Calculated properties

Q: What does r2SCAN give for ordered In<sub>0.5</sub>Ga<sub>0.5</sub>Se [I222] (-0.75% biaxial strain parallel to (001))?
A: The volume is 25.9 Å³ per atom.

Q: What does MACE-MPA-0 (machine-learned potential) give for HfSnO<sub>4</sub> [I4<sub>1</sub>md]?
A: The volume is 12.7 Å³ per atom.

Q: What does LDA give for MgZnO2 [P3m1]?
A: The volume is 11.5 Å³ per atom.

Task: estimate the PET-OMat-S (machine-learned potential) result for ordered In<sub>0.5</sub>Ga<sub>0.5</sub>AlSe<sub>3</sub> [R3] (+1.2% biaxial strain parallel to (0001)).
Answer: volume 23.1 Å³ per atom

Q: What does PET-MAD-S 1.6 (machine-learned potential) give for ordered Ga<sub>0.5</sub>In<sub>0.5</sub>P<sub>0.5</sub>Sb<sub>0.5</sub> [R3m]?
A: The volume is 27.2 Å³ per atom.

Task: estimate the rSCAN result for Hf<sub>2</sub>SnO<sub>6</sub> [Immm].
Answer: volume 10.7 Å³ per atom

Task: estimate the PBEsol result for Al<sub>2</sub>SnO<sub>5</sub> [Pnma].
Answer: volume 11.7 Å³ per atom

Task: estimate the Stillinger-Weber (force field) result for ZnHgSSe [P3m1].
Answer: volume 24.0 Å³ per atom